Simulation summary

* HCOOH on W(110) precovered with 0.5 ML O in threefold hollow sites, (2×1) cell, coverage 0.88 per nm², intact: vdW-DF2 (remark: at best metastable, as a reacted form is lower in r2SCAN+rVV10) shortest bond from adsorbate C to surface W 2.23 Å